Computed values

crystal; symmetry; case; theory; remark; result
otherwise H-covered Si(001)-2×1 with unrebonded SB steps; -; "reaction C2H2(g) → C2H2* (addition to dangling bonds; one C atom bonds to each site) at two neighbouring atoms of a step's edge (bare Si and bare Si), 4.73 nm² cell"; r2SCAN+rVV10; one of the step's bonds has already formed; ZPE contribution to the adsorption energy of the precursor state before reaction 0.04 eV
O2–NiSi(010) adsorption system (nickel/silicon surface termination, Miller indices in the b < a < c setting); -; -; rev-vdW-DF2; some starts fell apart, so it may be short-lived; "shortest O–Si bond length between adsorbate and surface 1.71 angstrom; d(O–O) in the adsorbate 1.53 angstrom"
zinc-blende gallium(III) antimonide; -; Mg-for-Ga substitution (MgGa), with the pure elements as reservoirs; r2SCAN+rVV10 with HSE06 band edges; "an unsure finite-size correction; not checked against measurements"; "midgap formation energy 0.02 eV; q minimizing the formation energy E_f(q) at EF = Eg/2 above the VBM -1 e"
polar orthorhombic Hf0.5Zr0.5O2 (space group 29) with cation-site Ca at 3.12% and compensating O vacancies on 1.56% of the O sublattice; -; clamped to the polar phase's (001) plane at +1% biaxial strain, in its own lowest orientation, one quasi-random Zr16Hf15CaO63 cell; r2SCAN+rVV10; -; "Ca effective coordination number 5.9; mean bond length around Ca 2.304 angstrom; Hf effective coordination number 6.7; mean bond length around Hf 2.132 angstrom; Zr effective coordination number 6.6; mean bond length around Zr 2.146 angstrom"
amorphous mixed oxide of indium, gallium and zinc in the atomic proportions 2:3:1; -; "H atom (neighbours Ga at 1.57 Å (which has 3 O); nearest O at 2.49 and 2.64 Å) at an O vacancy holding one H (charge 0; as H on metal; the missing O was bonded to 1 In and 2 Ga; nearest metals In at 2.0 Å, Zn at 2.2 Å, In at 3.1 Å, Ga at 3.2 Å and Ga at 3.2 Å)"; LAK on r2SCAN geometries; "not checked against measurements; a learned potential made the glass; this form is never the stable one in HSE06"; "isotropic part of the ¹H hyperfine tensor 3.7 MHz; principal value of A(¹H) with the smallest magnitude 2.9 MHz; ¹H hyperfine interaction along the principal axis of second-strongest coupling 3.1 MHz; largest-magnitude eigenvalue of the ¹H hyperfine matrix 5.1 MHz"
SiI4(ads) on PtSi(011) (b < a < c setting) with outermost Si layer; -; -; RPBE//rev-vdW-DF2; "the same calculation in rev-vdW-DF2 missed its lab check; a pose with a barely broken bond is lower; some starts fell apart, so it may be short-lived"; "adsorption energy E_ads (negative = bound) 0.30 eV; ΔE_form with HI, SiH4 and H2 gases as the energy reference -2.02 eV"
indium gallium zinc oxide (InGaZnO4); No. 10; O–Al defect pair (O_i–Al_Ga), Ga and Zn ordered in rows, charge 0, Cs symmetry, local vibrational mode: the highest of 2, mainly a stretch of O-O; RPBE at r2SCAN's lattice; its lab check passed, but had no case like this; wave number within the harmonic approximation 954 cm^-1
clean Ge(100)-p(2×2) with buckled dimers; -; "As atom (in AsH2; bonded to 2 H, and to Ge of the surface) of reacted AsH3 (split into AsH2 (on Ge) and H (on Ge)), coverage 0.78 per nm²"; r2SCAN+rVV10; other products may be lower; "As–H bond length 1.52 angstrom; arsenic–germanium bond distance to the surface 2.46 angstrom; z coordinate relative to the highest non-hydrogen atom of the slab without adsorbate 1.8 angstrom"
protonolysis channel of the gas-phase AlCl3 + (CH3)3CNH2 reaction leading to Al((CH3)3CNH)Cl2 + HCl; -; -; collision-limit rate theory on PBE0-D3(BJ)//ωB97X-D3(BJ); "the same calculation in ωB97M-V missed its lab check on rates; no saddle was found, and the real rate may be far lower; the pair may be trapped as a complex"; "upper bound on log10(k∞/cm³ molecule⁻¹ s⁻¹) at 100 °C -18.1; upper bound on log10(k∞/cm³ molecule⁻¹ s⁻¹) at 200 °C -16.5; upper bound on log10(k∞/cm³ molecule⁻¹ s⁻¹) at 300 °C -15.5; upper bound on log10(k∞/cm³ molecule⁻¹ s⁻¹) at 400 °C -14.7"
WAl4; No. 8; r2SCAN structure, axes c < a < b; r2SCAN+SOC + Boltzmann transport with a constant mean free path; "the same calculation in r2SCAN missed its lab check; the mean Hall coefficient's sign depends on the scattering that is assumed; so anisotropic that a polycrystal's value can lie far from the mean"; direction-averaged ordinary low-field Hall coefficient RH at 295 K (negative for electrons) 3.09 ×10⁻¹⁰ m³/C
kingstonite (Rh3S4); -; r2SCAN structure, axes c < a < b; LAK + Boltzmann transport with a constant mean free path; "the same calculation in r2SCAN missed its lab check; the mean Hall coefficient's sign depends on the scattering that is assumed"; direction-averaged ordinary low-field Hall coefficient RH at 295 K (negative for electrons) 10.1 ×10⁻¹⁰ m³/C
gaseous Hf(cyclo[NSiH2NHSiH2])(MeCp)(CH3)2; -; -; ωB97X-D3(BJ); -; molecular dipole moment 1.73 D
bare Ru(0001); -; "reaction C2H3O2* + NH3 → AcOH + NH2* at a full inhibitor layer of acetic acid (bound by AcOH → C2H3O2* + ½ H2; 7.6 per nm²), 1.57 nm² cell, gas at 10 Pa"; transition-state theory on rev-vdW-DF2//r2SCAN+rVV10; r2SCAN+rVV10 missed its lab check on layers' densities and losses; "log10 of the reverse rate constant in s⁻¹ at 250 °C 12.7; log10 of the reactive uptake coefficient at 250 °C -13.5"
cyclo[CH(SiH)CHCHCHCH]* ⟶ (Cp)* + SiH* on NbSi2(10-12) with Si termination; -; -; harmonic transition-state theory on r2SCAN+rVV10//rev-vdW-DF2; the same calculation in rev-vdW-DF2 missed its lab check on barriers; "log10 kf(200 °C) in s⁻¹ 8.8; log10 kf(300 °C) in s⁻¹ 9.8; log10 kf(400 °C) in s⁻¹ 10.5; log10 of the reverse rate constant in s⁻¹ at 300 °C, per site at unit coverages 6.4"
amorphous ternary oxide containing indium and gallium in a mole ratio of 1 to 1; -; "In atom (bonded to 5 O; 3.10 Å from the defect) at an O vacancy holding one H (charge -1; as H on metal; the missing O was bonded to 1 In and 2 Ga; nearest metals Ga at 1.9 Å, Ga at 2.1 Å, In at 2.2 Å, In at 3.5 Å and Ga at 3.7 Å)"; r²SCAN; "not checked against measurements; a learned potential made the glass; metals trap two of the electrons, and in HSE06 such forms are almost never as stable as charge +1; without the cell's charged background, about 0.2 eV higher per unit of positive charge; with the core hole its sign may differ"; "In 1s XPS binding energy shift (initial-state approximation) referenced to the mean of all In sites in the defect-free film 0.37 eV; initial-state indium 1s core-electron binding energy minus that of the same atom without the defect -0.07 eV"
gas-phase reaction Zr(MeCp)H3 → Zr(MeCp)H2 + H; -; -; a collision-limit estimate on r2SCAN-D4//PBE0-D3(BJ); not checked against measurements; "maximum possible log10 k∞ at 200 °C, k∞ in s⁻¹ -15.9; maximum possible log10 k∞ at 300 °C, k∞ in s⁻¹ -10.1; maximum possible log10 k∞ at 400 °C, k∞ in s⁻¹ -6.0"
a Ge dangling bond (backed by three Ge) near the interface of GeO2 on Ge(001); -; 0.9 Å into the Ge from interface 1, total charge 0, reaction: Ge• + H2 → Ge-H + H; r2SCAN + transition-state theory with a kT/h prefactor; "one path at one site in one model; not checked against measurements"; "order of magnitude, log10(k/s⁻¹), of the forward rate with zero-point vibrational energy correction at 125 °C -3.9; order of magnitude, log10(k/s⁻¹), of the forward rate with zero-point vibrational energy correction at 400 °C 3.2"
hydrogenated amorphous silicon carbonitride (SiCN:H) with 39% H (modelled as Si36N22C28H54); -; reaction Si-N + CH3OH → Si-OCH3 + H-N of one molecule with one Si-N bond, at one 1.75 Å bond picked for a low transition state, with the attacked Si bonded to 1 H and 3 N, and the leaving N to 3 Si at angles of 113° and 122° to the bond; r2SCAN+rVV10; "this method missed its lab check on reaction energies; the glass is a bond-switching model"; energy of reaction from the separated gas molecule and glass, negative when energetically favored -0.33 eV
a regular O atom near the interface of HfO2/SiO2 on Si(001); -; 1.3 Å into the amorphous SiO2 from interface 1, the upper (001) face of Si against SiO2, total charge +1, reaction: H in a bond of the channel → H on the interface's O; HISS + transition-state theory with a kT/h prefactor; "one path at one site in one model; not checked against measurements"; "log10 of the backward rate constant in s⁻¹, including ZPE correction, at 125 °C -5.0; log10 of the backward rate constant in s⁻¹, including ZPE correction, at 400 °C 2.6"
interstitial H near the a-Al2O3/a-In3GaZn2O8 interface; -; 0.2 Å into the amorphous Al2O3 from interface 2, bonded to 1 O at charge +1, bonded to 1 Ga at charge -1; TASK; "one site in one model; one charge is only metastable; the same calculation in HSE06 missed its lab check"; Fermi level above the amorphous In3GaZn2O8 VBM at which charge states +1 and -1 have equal formation energy 2.87 eV
bare TiN(100); -; "bis(tert-butylimido)bis(dimethylamido)molybdenum adsorbed on a full inhibitor layer of trimethoxy(propyl)silane (bound by Si(nPr)(OMe)3 → SiC5H13O2* + CH3O*; 1.7 per nm²), less one molecule per cell,, 1.78 nm² cell"; r2SCAN+rVV10; not checked against measurements; molecular adsorption energy, E(surface + molecule) − E(surface) − E(molecule) -1.28 eV
aqueous cleavage of the Si-N bond of Si(OH)-NH at a corner of the cage Si4(NH)6, whose other corners bear H (a cluster model of silicon nitride) by water; -; 3 further explicit waters, in pure water, direct path with no adduct; r2SCAN-D4/SMD//B3LYP-D4; this method missed its lab check; "reactant-complex free energy at 25 °C, referenced to the free reactants -2.4 kJ/mol; transition-state free energy relative to infinitely separated reactants at 25 °C (Si–O bond forms as Si–N bond breaks) 46.2 kJ/mol; G(product complex) − G(separated reactants) at 25 °C -99.1 kJ/mol"
CsCl-type YTl; -; r2SCAN structure; PBEsol; -; Fermi velocity averaged over the Fermi surface 6.55 ×10⁵ m/s
gas-phase reaction BF3(py) → BF3 + pyridine; -; py: pyridine; a collision-limit estimate on ωB97M(2)//PBE0-D3(BJ); not checked against measurements; "maximum possible log10 k∞ at 200 °C, k∞ in s⁻¹ 6.6; maximum possible log10 k∞ at 300 °C, k∞ in s⁻¹ 8.5; maximum possible log10 k∞ at 400 °C, k∞ in s⁻¹ 9.8"